formula	symmetry	case	theory	average outward displacement of the defect's nearest neighbors [Å]	maximum change in position of a host atom [Å]
NbTaHfC3	P3m1, #156	neutral Ta vacancy defect (site 1 of 2), 48-site supercell	r2SCAN	0.046	0.082
Mo5W4Nb	P4/mmm, #123	neutral Mo-on-Nb antisite defect, 40-site supercell	r2SCAN	-0.019	0.020
BiLi2NaBr6	R3, #146	neutral Bi-on-Li antisite defect (site 1 of 2), 40-site supercell	r2SCAN	0.236	1.065
AlZn4Ca2Ge3	P-4m2, #115	neutral Ge-on-Al antisite defect, 40-site supercell	r2SCAN	0.005	0.062
AlCr4Te8	F-43m, #216	neutral Te vacancy defect (3-fold site), 26-site supercell	r2SCAN	0.121	0.130
Mo3NbTi4C4	R3m, #160	neutral Nb-on-Ti antisite defect (site 2 of 2), 24-site supercell	r2SCAN	-0.007	0.073
Hg5O4Br2	Ibam, #72	neutral O vacancy defect, 44-site supercell	PBEsol	-0.381	0.480
Al5PAs2Sb2	R3m	neutral Sb-on-P antisite, 70-atom cell	r2SCAN	0.206	0.252
Cu2AuLa2	P4/mbm, #127	neutral Au vacancy defect, 30-site supercell	r2SCAN	0.158	0.171
Zr6InAl	Pm-3	neutral Al vacancy, 32-atom cell	r2SCAN	0.028	0.032
ordered Cd0.125Hg0.875S0.375Te0.625	P1, #1	neutral Hg vacancy defect (site 4 of 7), 32-site supercell	r2SCAN	-0.184	0.359
AlNiS2	I-42d, #122	neutral Al-on-Ni antisite defect, 32-site supercell	r2SCAN	0.034	0.120